ordered PdIn0.5Ga2.5 (Immm, no. 71) by r²SCAN => orbital-resolved DOS at E_F for Pd 4d (eV⁻¹ per Pd atom) 0.19, orbital-resolved DOS at E_F for In 5s (eV⁻¹ per In atom) 0.12, orbital-resolved DOS at E_F for In 5p (eV⁻¹ per In atom) 0.28, orbital-resolved DOS at E_F for Ga 4s (eV⁻¹ per Ga atom) 0.099, orbital-resolved DOS at E_F for Ga 4p (eV⁻¹ per Ga atom) 0.25
Ba4SSe2Te (Imma, no. 74) by r²SCAN+rVV10 => number of 5p electrons per barium atom in filled states 6.0, occupied Ba 5p band centre relative to the VBM -12.14 eV, number of 5s electrons per tellurium atom in filled states 1.8, occupied Te 5s band centre relative to the VBM -9.08 eV, number of 5p electrons per tellurium atom in filled states 5.4, occupied Te 5p band centre relative to the VBM -0.81 eV
Br6PbZn2 (C2/c, no. 15) by r²SCAN+rVV10 => mean atoms-in-molecules (AIM) basin volume for Pb 25.6 Å3, mean atoms-in-molecules (AIM) basin volume for Zn 13.9 Å3, mean atoms-in-molecules (AIM) basin volume for Br 37.8 Å3
CoGe2Pr (Cmcm, no. 63) by r²SCAN => unscreened plasma frequency 2.62 eV, r.m.s. Fermi speed 3.73 ×10⁵ m/s, ρλ 29.8 ×10⁻¹⁶ Ω m², lowest plasma frequency ω_p 1.84 eV, largest principal plasma frequency 3.33 eV, ρ_0λ along the best axis 20.9 ×10⁻¹⁶ Ω m²
RbPH (P1) by r²SCAN+rVV10 => mean atomic volume 27.7 Å³ per atom
ErH2O4Y (Pm, no. 6) by r²SCAN => electron density-of-states effective mass 0.49 mₑ, N_c at 300 K 8.5e+18 cm⁻³, energy distance from the lowest conduction band to the next 0.48 eV, effective mass of holes 1.6 mₑ, hole density-of-states effective mass 2.4 mₑ, hole effective density of states (Nv) at 300 K 9.4e+19 cm⁻³
Mg4Rh4Y3 (Immm, no. 71) by r²SCAN => optical reflectivity R at 450 nm 56 %, optical reflectivity R at 550 nm 63 %, optical reflectivity R at 633 nm 65 %, optical reflectivity R at 650 nm 64 %
Cu3Au12Zn (P4/mmm) by r²SCAN => electric field gradient V_zz at Zn -0.10 ×10²¹ V/m², EFG asymmetry parameter η at the Zn site 0.00, unsigned quadrupole coupling constant (QCC) of Zn 0.305 MHz, highest zero-field quadrupole resonance frequency of the Zn nuclei 0.092 MHz
Sn5TeSe4 (C2/m) by r²SCAN+rVV10 => density of states at the Fermi level 0.006 per eV per atom
Sr3Ca2Rh2 (C2/m) by r²SCAN => ρλ along the worst axis 42.9 ×10⁻¹⁶ Ω m²
Rb2Cd2PdBr8 (C2/m) by r²SCAN+rVV10 => mean atomic volume 30.1 Å³ per atom
NiSi2Zr6 (P-62m, no. 189) by r²SCAN => electric field gradient V_zz at Ni 8.70 ×10²¹ V/m², EFG asymmetry parameter η at the Ni site 0.00, unsigned quadrupole coupling constant (QCC) of Ni 34.1 MHz, highest zero-field quadrupole resonance frequency of the Ni nuclei 17.0 MHz, electric field gradient V_zz at Si 2.00 ×10²¹ V/m², EFG asymmetry parameter η at the Si site 0.00